DFT results

Within EAM (force field), Ni$_{5}$Pt$_{4}$ (space group No. 87) (remark: without LO-TO splitting) is found to have a highest-frequency Γ mode without LO–TO splitting of 254 cm⁻¹.
Within MACE-MPA-0 (machine-learned potential), NiPt$_{3}$Fe$_{4}$ (space group No. 47) is found to have a Voigt–Reuss–Hill shear modulus of 82.06 GPa, a Young's modulus (Voigt–Reuss–Hill average) of 216.4 GPa, a Poisson's ratio ν$_{H}$ in the Hill approximation of 0.319, a polycrystalline P-wave velocity of 4.806 km/s, a transverse acoustic velocity v$_{T}$ in polycrystalline form of 2.481 km/s and a θ$_{D}$ from elastic constants of 347.3 K.
ZrPt3Ge2Si2 (space group Pm) was studied in mBEEF (remark: doubtful: it includes the strain energy of another functional's geometry), where its heat of formation equals -0.5 eV atom⁻¹.
Within SevenNet-0 (machine-learned potential), MoRu$_{2}$VN$_{4}$ (space group No. 164) is found to have a volume of 9 Å^3/atom.